Simulation summary

transition-state theory on r2SCAN+rVV10 gives the reaction Mo(CO)6 → Mo(CO)5* + CO on dried amorphous SiO2, with strained, exposed Si and 1.4 free OH per nm² (1.45 nm² cell, gas at 10 Pa) (remark: this method missed its lab check on sticking probabilities; one patch of a glass that a learned potential made; the slab has a lower form) a Arrhenius activation energy of the reaction from the adsorbed state (250 °C) of 1.30 eV, a log10 of the prefactor of the reaction from the adsorbed state in s⁻¹ (250 °C) of 13.4, a log10 of the rate constant of the reaction from the adsorbed state in s⁻¹ (250 °C) of 0.8, a log10 of the reverse rate constant in s⁻¹ (250 °C) of 8.4 and a log10 of the reaction probability per collision (250 °C) of -11.0.

transition-state theory on r2SCAN+rVV10 gives the reaction Ru(EtCp)2 → C14H17Ru* + H* (by C-H scission; Ru(EtCp)2 = bis(ethylcyclopentadienyl)ruthenium) at a full inhibitor layer of C6H6 (bound by C6H6 → C6H6*; 2.5 per nm²), less one molecule per cell, on bare (0001) face of ruthenium (supercell area 1.57 nm², p_gas = 10 Pa) (remark: not checked against measurements; the inhibitors move aside, over an unknown barrier; with estimated vibrations) a Arrhenius activation energy of the reaction from the adsorbed state (250 °C) of 0.71 eV, a log10 of the prefactor of the reaction from the adsorbed state in s⁻¹ (250 °C) of 12.8, a log10 of the rate constant of the reaction from the adsorbed state in s⁻¹ (250 °C) of 6.0, a log10 of the reverse rate constant in s⁻¹ (250 °C) of -1.1 and a log10 of the reaction probability per collision (250 °C) of -4.2.

transition-state theory on r2SCAN+rVV10 predicts that the reaction O-H* + MoO2Br2 → O-MoO2Br* + HBr at a full inhibitor layer of (dimethylamino)trimethylsilane (bound by SiMe3(NMe2) + H* → SiC3H9* + C2H7N; 2.7 per nm²), less one molecule per cell, on OH-terminated amorphous Al₂O₃ (7.2 OH nm⁻²) (supercell area 1.11 nm², p_gas = 10 Pa) (remark: not checked against measurements; one patch of a glass that a learned potential made; the slab has a lower form; with estimated vibrations) has a Arrhenius activation energy of the reaction from the adsorbed state (400 °C) of 0.67 eV, a log10 of the prefactor of the reaction from the adsorbed state in s⁻¹ (400 °C) of 13.2, a log10 of the rate constant of the reaction from the adsorbed state in s⁻¹ (400 °C) of 8.2, a log10 of the reverse rate constant in s⁻¹ (400 °C) of 12.5, a Arrhenius activation energy of desorption of the gaseous product (400 °C) of 0.32 eV and a log10 of the prefactor of desorption of the gaseous product in s⁻¹ (400 °C) of 14.8.

transition-state theory on optB88-vdW//r2SCAN+rVV10 gives the reaction Hf(NMe2)4 → C8H23HfN4* + H* (by C-H scission; Hf(NMe2)4 = tetrakis(dimethylamido)hafnium) at a full inhibitor layer of 1-hexyne (bound by BuCCH → C6H9* + ½ H2; 5.4 per nm²), less one molecule per cell, on bare (110) face of tungsten (supercell area 1.48 nm², p_gas = 10 Pa) (remark: not checked against measurements; with estimated vibrations) a Arrhenius activation energy of the reaction from the adsorbed state (250 °C) of 1.55 eV, a log10 of the rate constant of the reaction from the adsorbed state in s⁻¹ (250 °C) of -6.4 and a log10 of the reaction probability per collision (250 °C) of -19.3.

transition-state theory on r2SCAN+rVV10 predicts that the reaction [C4H9S]* + WCl5 → Cl* + [C4H9S]WCl4 at a full inhibitor layer of butanethiol (bound by BuSH → C4H9S* + ½ H2; 5.6 per nm²) on clean TiN(100) surface (supercell area 1.78 nm², p_gas = 10 Pa) (remark: not checked against measurements; from a constrained structure, not a true saddle; other bonds change too; the reference layer relaxed to a lower form; the top may be a constrained point on the way into the layer; with estimated vibrations) has a Arrhenius activation energy of the reaction from the adsorbed state (400 °C) of 2.64 eV, a log10 of the prefactor of the reaction from the adsorbed state in s⁻¹ (400 °C) of 12.2, a log10 of the rate constant of the reaction from the adsorbed state in s⁻¹ (400 °C) of -7.6 and a log10 of the reaction probability per collision (400 °C) of -20.7.

transition-state theory on HSE06-D3(BJ)//r2SCAN+rVV10 gives the reaction C3H9OSi* + H2 → C3H10OSi + H* at a full inhibitor layer of (dimethylamino)trimethylsilane (bound by SiMe3(NMe2) + H* → SiC3H9* + C2H7N; 3.0 per nm²) on hydroxylated m-ZrO₂(1̄11) with 4.5 bridging OH/nm² (supercell area 1.33 nm², p_gas = 10 Pa) (remark: r2SCAN+rVV10 missed its lab check on layers' densities and losses; a higher saddle may lie on the way; a lower path may exist) a Arrhenius activation energy of the reaction from the adsorbed state (250 °C) of 1.12 eV, a log10 of the rate constant of the reaction from the adsorbed state in s⁻¹ (250 °C) of -2.1, a log10 of the reverse rate constant in s⁻¹ (250 °C) of 11.4 and a log10 of the reaction probability per collision (250 °C) of -17.8.

transition-state theory on optB88-vdW//r2SCAN+rVV10 gives the reaction MoOCl4 → MoCl4* + O* at a full inhibitor layer of butanethiol (bound by BuSH → C4H9S* + ½ H2; 5.9 per nm²) on bare (110) face of molybdenum (supercell area 1.54 nm², p_gas = 10 Pa) (remark: not checked against measurements; each molecule is taken to wait as the bound ion; from a constrained structure, not a true saddle; the adsorbed precursor is ionized, so this holds only at about one per cell; the inhibitors move aside, over an unknown barrier; the top may be a constrained point on the way into the layer; with estimated vibrations) a Arrhenius activation energy of the reaction from the adsorbed state (400 °C) of 1.52 eV, a log10 of the rate constant of the reaction from the adsorbed state in s⁻¹ (400 °C) of 0.8 and a log10 of the forward rate per site in s⁻¹, ignoring the reverse reaction (400 °C) of 0.5.

transition-state theory on r2SCAN+rVV10 gives the reaction N-H* + MoO2(acac)2 → N-MoO2(acac)* + Hacac (MoO2(acac)2 = bis(acetylacetonato)dioxomolybdenum) on a-Si₃N₄ slab terminated by NH₂ (4.3 nm⁻²) and NH (4.3 nm⁻²) (supercell area 2.33 nm², p_gas = 10 Pa) (remark: this method missed its lab check on sticking probabilities; a lower path may exist; its edge-sharing tetrahedra may be unusually reactive; one patch of a glass that a learned potential made; the slab has a lower form) a Arrhenius activation energy of the reaction from the adsorbed state (250 °C) of 0.62 eV, a log10 of the prefactor of the reaction from the adsorbed state in s⁻¹ (250 °C) of 12.6, a log10 of the rate constant of the reaction from the adsorbed state in s⁻¹ (250 °C) of 6.6, a log10 of the reverse rate constant in s⁻¹ (250 °C) of 9.9 and a log10 of the reaction probability per collision (250 °C) of -2.2.

transition-state theory on r2SCAN+rVV10 predicts that the reaction Mo(CO)6 → Mo(CO)5* + CO on silicon (100) surface, 2×1 dimer reconstruction, with one hydrogen atom on each dimer atom (supercell area 1.18 nm², p_gas = 10 Pa) (remark: this method missed its lab check on sticking probabilities) has a Arrhenius activation energy of the reaction from the adsorbed state (250 °C) of 1.42 eV, a log10 of the prefactor of the reaction from the adsorbed state in s⁻¹ (250 °C) of 13.6, a log10 of the rate constant of the reaction from the adsorbed state in s⁻¹ (250 °C) of -0.1, a log10 of the reverse rate constant in s⁻¹ (250 °C) of 5.1 and a log10 of the reaction probability per collision (250 °C) of -13.9.

transition-state theory on rev-vdW-DF2//r2SCAN+rVV10 predicts that the reaction O-H* + Hf(OtBu)4 → O-Hf(OtBu)3* + tBuOH (Hf(OtBu)4 = tetrakis(tert-butoxo)hafnium) at a full inhibitor layer of bis(dimethylamino)dimethylsilane (bound by SiMe2(NMe2)2 + H* → SiC4H12N* + C2H7N; 1.7 per nm²), less one molecule per cell, on OH-terminated amorphous HfO₂ (6.7 OH nm⁻²) (supercell area 1.19 nm², p_gas = 10 Pa) (remark: not checked against measurements; crowded by its periodic images; one patch of a glass that a learned potential made; with estimated vibrations) has a Arrhenius activation energy of the reaction from the adsorbed state (250 °C) of 0.45 eV and a log10 of the rate constant of the reaction from the adsorbed state in s⁻¹ (250 °C) of 5.2.

transition-state theory on optB88-vdW//r2SCAN+rVV10 predicts that the reaction O-H* + Ta(NMe2)5 → O-Ta(NMe2)4* + HNMe2 (Ta(NMe2)5 = pentakis(dimethylamido)tantalum) on Cu₂O(100) with a bridging OH density of 5.6 nm⁻², as a model of the native oxide on Cu (supercell area 1.43 nm², p_gas = 10 Pa) (remark: r2SCAN+rVV10 missed its lab check on sticking probabilities) has a Arrhenius activation energy of the reaction from the adsorbed state (250 °C) of 0.28 eV, a log10 of the rate constant of the reaction from the adsorbed state in s⁻¹ (250 °C) of 8.4, a log10 of the reverse rate constant in s⁻¹ (250 °C) of 3.8 and a log10 of the reaction probability per collision (250 °C) of -0.1.

transition-state theory on r2SCAN+rVV10 gives the reaction Si-H* + Ru(EtCp)2 → Si-Ru(EtCp)* + EtCpH (Ru(EtCp)2 = bis(ethylcyclopentadienyl)ruthenium) on fully H-covered 4H-SiC(0001) with one adatom on each top Si site (supercell area 0.98 nm², p_gas = 10 Pa) (remark: this method missed its lab check on sticking probabilities; a lower path may exist; crowded by its periodic images; on the hexagonally stacked one of this polytype's two terraces; the saddle covers only part of the step; the saddle may be that of another motion) a Arrhenius activation energy of the reaction from the adsorbed state (250 °C) of 3.39 eV, a log10 of the prefactor of the reaction from the adsorbed state in s⁻¹ (250 °C) of 12.6 and a log10 of the rate constant of the reaction from the adsorbed state in s⁻¹ (250 °C) of -20.0.